First-principles data

zinc-blende GaP, nitrogen–hydrogen defect pair (N_{P}–H_{i}), charge +1, atom: Ga with 1 N at 2.06 Å and 3 P at 2.35 to 2.40 Å, 2.1 Å from the defect | PBEsol ΔSCF on r2SCAN geometries (remark: such values missed their lab check, which had only other elements; one k-point can split like atoms by about 0.3 eV) | core-level Ga 2p binding-energy shift (relative to the perfect crystal): 0.49 eV
HfO2 (Pca2_1, orthorhombic), aluminum–hydrogen defect pair (Al_{Hf}–H_{i}), charge 0, C1 symmetry, local vibrational mode: the highest of 2, mainly a stretch of O-H | DFT-r2SCAN (remark: rough, as the stretch pulls hard on its neighbours) | harmonic wavenumber: 3455 cm-1 | harmonic wavenumber (D in place of the defect's H): 2512 cm-1 | harmonic wavenumber (¹⁸O in place of ¹⁶O at an O 0.98 Å from the defect's H): 3444 cm-1
the reaction CHCHCCHCHCHCC* → CHCCHCHCHCC* + CH* on Rh(100) | optB88-vdW//rev-vdW-DF2 (remark: not checked against measurements) | reaction energy (each species adsorbed separately): -0.42 eV
chlorine-passivated Si(100)-2×1 surface with a single Cl on every dimer atom, surface Cl atom (bonded to Hf of the adsorbate; 2.5 Å above the adsorbate-free surface's top heavy atom) beside reacted Hf(MeCp)2Me(OMe) (split into C13H17ClHfO (with Cl from the slab, with no bond to the surface) and CH3 (on Si)), coverage 0.42 per nm² | r2SCAN+rVV10 (remark: other products may be lower) | bond length Cl-Hf (to the adsorbate): 2.43 Å
second transition state in the aqueous cleavage of the Si-O bond of Si(OSiH3)(OH)2-OH (a cluster model of SiO2) by HF with HCl, 3 further explicit waters, etchant at 1 mol/L, its parts already together, associative path; at this point: Si-O breaks | B3LYP-D4/C-PCM | Si-O distance (bond to the leaving group): 2.230 Å | magnitude of the imaginary frequency: 124 cm-1
galena (PbS), cadmium-for-lead substitution | DD-RSH-CAM | distance from the Cd atom to its nearest neighbour, S (charge 0): 2.79 Å | displacement of the Cd atom from the lattice site (charge 0): 0.01 Å
gaseous HfCl3(NSi2H6), name: trichloro(disilylamido)hafnium | binary-encounter-Bethe (BEB) theory on G0W0 levels//ωB97X-D3(BJ) (remark: not checked against measurements) | peak total electron-impact ionization cross section: 24.4 Å² | electron energy at the peak of the ionization cross section: 68 eV
Ge(111) surface with each topmost Ge atom bonded to one H atom, etch step (*Ge)3GeH + Br2(g) → (*Ge)3GeBr + HBr(g) (Br2 replacing H), 1.25 nm² cell | HSE06-D3(BJ)//r2SCAN+rVV10 (remark: not checked against measurements) | reaction energy (from the separated reactants to the separated products): -2.02 eV
amorphous Ga2O3, Ga atom (bonded to 5 O; 2.59 Å from the defect) at interstitial H (charge -1; as a hydroxyl; nearest metals Ga at 2.4 Å, Ga at 2.4 Å, Ga at 2.6 Å, Ga at 2.6 Å and Ga at 2.6 Å) | DFT-r2SCAN (remark: such values missed their lab check; a learned potential made the glass; metals trap two of the electrons; includes a lasting rearrangement of the glass) | quadrupole coupling C_Q of ⁷¹Ga: 14.7 MHz | field-gradient asymmetry η: 0.77
OH on Ir(211) with 1.8 preadsorbed CH2CHCH2 per nm², 1.09 nm² cell | rev-vdW-DF2 | shortest bond from adsorbate O to surface Ir: 2.13 Å | O-H bond length within the adsorbate: 0.98 Å
bare α-Al2O3(1-102), ordered monolayer of the sulfonic acid C18H38O3S (R-SO3H → RSO3* + H*, R = octadecyl, H* on a surface anion), 2.74 molecules per nm², 2 per cell | rev-vdW-DF2 (remark: this kind of calculation missed its lab check; such changes were mostly too negative) | change in work function on coating (the step in the vacuum level, with no band bending): -0.83 eV
In-Zn-O in the amorphous phase (In:Zn at. ratio 5:1), 12 Zn atoms, defect-free, quenched sample 5 | DFT-r2SCAN (remark: not checked against measurements; a learned potential made the glass) | standard deviation over atoms of the initial-state Zn 1s shift: 0.25 eV | lowest initial-state Zn 1s binding-energy shift (relative to their mean): -0.31 eV | highest initial-state Zn 1s binding-energy shift (relative to their mean): 0.44 eV
LiF(100), ligand transfer F* + SiHCl(CH3)2 → Cl* + SiHF(CH3)2, which hands Cl to a top Li atom (originally bonded to 5 F), 1.18 nm² cell | rev-vdW-DF2//r2SCAN+rVV10 (remark: not checked against measurements) | adsorption energy before reaction (negative if bound): -0.28 eV | reaction energy (from the separated reactants to the adsorbed products, before desorption): 0.54 eV | reaction energy (from the separated reactants to the separated products, in the surface's lowest form found): 0.00 eV
adlayer of atomic Cu on Al/Cu-terminated η2-CuAl(001) (axes b < c < a), 1.23 nm² cell | r2SCAN+rVV10//rev-vdW-DF2 (remark: not checked against measurements) | mean formation energy per adsorbate (0.8 per nm², against Cu(s)): 0.84 eV | mean formation energy per adsorbate (8.1 per nm², against Cu(s)): 0.09 eV | mean formation energy per adsorbate (20.3 per nm², against Cu(s)): 0.15 eV | mean formation energy per adsorbate (23.5 per nm², against Cu(s)): 0.15 eV
osmium–thallium neutral-atom pair in isolation, lowest electronic state found, spin-unrestricted | scalar-relativistic PBE0 (remark: unlike r2SCAN's) | net number of unpaired spins (1.8 Å apart): 3
wurtzite BeO (P6_3mc, hexagonal), chromium interstitial | r2SCAN with HSE06 band edges (remark: a lower state may be missing; an unsure finite-size correction) | zero phonon line (hole capture at charge +1): 5.19 eV | relaxation energy (hole capture at charge +1): 1.48 eV | mean phonon energy (hole capture at charge +1): 109 meV | lower bound on the Huang Rhys factor (hole capture at charge +1): 13.5 | classical barrier to nonradiative capture (hole capture at charge +1): 2.33 eV | emission width at 300 K (hole capture at charge +1): 0.96 eV
(0001) face of α-quartz (SiO2) carrying 9.7 geminal silanol groups per square nanometre, ordered monolayer of the aminosilane C10H16F9NSi (O-H* + R-SiMe2(NMe2) → O-SiMe2R* + HNMe2, R = 1H,1H,2H,2H-perfluorohexyl), 1.95 molecules per nm², 2 per cell | BEEF-vdW on rev-vdW-DF2 geometries (remark: not checked against measurements) | reaction energy per molecule (from the uncoated surface and the gas, negative if favourable): -0.96 eV
first transition state in the aqueous cleavage of the Si-O bond of Si(CH3)(OH)2-OSiH3 (a cluster model of a low-k organosilicate) by F⁻, 1 further explicit water, etchant at 1 mol/L, associative path; at this point: Si-F forms | ωB97M-V/SMD//B3LYP-D4 | Si-O Wiberg bond order (bond to the leaving group): 0.62 | intrinsic atomic orbital charge on the central Si: 1.81 e | intrinsic atomic orbital charge on the leaving O: -1.04 e | Si-F Wiberg bond order (forming bond): 0.21
elementary step CH3CH* → CH2CH* + H* on the Si-terminated (210) surface of HfSi (cell with b < c < a) | r2SCAN+rVV10//rev-vdW-DF2 (remark: the same calculation in rev-vdW-DF2 missed its lab check) | activation barrier from the adsorbed reactant: 0.86 eV
one In atom on free-standing pristine monolayer h-BN, at 2% biaxial tension | r2SCAN+rVV10 (remark: not checked against measurements) | barrier to pass through the sheet from where it lands: 8.75 eV
the reaction HI* → H* + I* on Mo(110) precovered with 1.7 C6H6 per nm², 1.75 nm² cell | rev-vdW-DF2 (remark: this method missed its lab check on clean surfaces' barriers; the clean surface was searched harder than the layer; the clean surface's cell may differ in width; the clean surface's value is doubtful) | energy of the transition state less that on the clean surface, both relative to the gas: 0.01 eV
V adatom on a free-standing 1H-MoTe2 monolayer containing a single top-layer Te vacancy, where it lands from above | r2SCAN+rVV10 | Bader charge of V: 0.77 e | Hirshfeld moment of V: 1.92 μB | net spin moment: 1 μB | shortest V-Mo distance: 2.57 Å
transition state for diffusion of B into the Ni-terminated δ-Ni2Si(100) surface, axes b < a < c, 1.9 B atoms/nm², between its most stable site up to 2.15 Å deep and that 2.15 to 4.3 Å deep | rev-vdW-DF2 (remark: a whole plane shifted sideways, so it may depend on the slab's size) | vibrational frequency of B in the fixed host (lower of two modes across the path): 431 cm⁻¹ | vibrational frequency of B in the fixed host (higher of two modes across the path): 799 cm⁻¹
amorphous In-Ga-Zn-O (In:Ga:Zn = 4:2:3), Zn atom (with a share of the trapped electrons; neighbours O at 1.86, 2.00 and 2.21 Å; nearest metal In at 2.60 Å; 1.64 Å from the defect) at an O vacancy with one H 3.7 Å away (charge -1; as H on metal; the missing O was bonded to 1 In, 1 Ga and 2 Zn; the metals nearest to the vacant site are Zn at 1.6 Å, In at 2.0 Å, In at 2.2 Å, Zn at 2.3 Å and Ga at 3.0 Å) | LAK on r2SCAN geometries (remark: such values missed their lab check; a learned potential made the glass; it may ionize in a larger cell; metals trap two of the electrons, and in HSE06 such forms are almost never as stable as charge +1; the sign means little, as η is near 1) | quadrupole coupling C_Q of ⁶⁷Zn: -26.5 MHz | field-gradient asymmetry η: 0.94